DFT results

With r2SCAN meta-GGA, we obtain for a lithium interstitial paired with an aluminum-on-hafnium substitution in m-hafnium dioxide (q = 0) (remark: such values missed their lab check) an initial-state O 1s binding-energy shift from the perfect crystal (mean over 2 atoms 1.6 Å from the defect's centre) of -0.11 eV, an initial-state O 1s binding-energy shift from the perfect crystal (one atom 1.8 Å from the defect's centre) of -0.25 eV, an initial-state O 1s binding-energy shift from the perfect crystal (one atom 2.7 Å from the defect's centre, the 3rd highest in value of 3 sorts there) of -0.70 eV, an initial-state O 1s binding-energy shift from the perfect crystal (one atom 2.7 Å from the defect's centre, the 2nd highest in value of 3 sorts there) of -0.11 eV, an initial-state O 1s binding-energy shift from the perfect crystal (one atom 2.7 Å from the defect's centre, the highest in value of 3 sorts there) of -0.03 eV and an initial-state O 1s binding-energy shift from the perfect crystal (one atom 2.8 Å from the defect's centre, the lower in value of 2 sorts there) of -0.16 eV.
Calculations on a lanthanum-on-zirconium substitution paired with a carbon-on-oxygen substitution in HZO (HfZrO₄) (Pc, no. 7) (polar orthorhombic phase, alternating Hf/Zr (001) layers, charge state +1, O site coordinated by 2 Hf (2.13–2.25 Å) and 2 Zr (2.13–2.26 Å)) with r2SCAN meta-GGA (remark: such values missed their lab check) yield an initial-state O 1s binding-energy shift from the perfect crystal (one atom 5.0 Å from the defect's centre) of 0.39 eV.
With r2SCAN meta-GGA, we obtain for Hf on Zr's site next to interstitial O in monoclinic ZrO2 (P21/c) (charge +2) (remark: such values missed their lab check) an initial-state O 1s binding-energy shift from the perfect crystal (one atom 4.3 Å from the defect's centre) of 0.56 eV and an initial-state O 1s binding-energy shift from the perfect crystal (one atom 5.1 Å from the defect's centre) of 0.52 eV.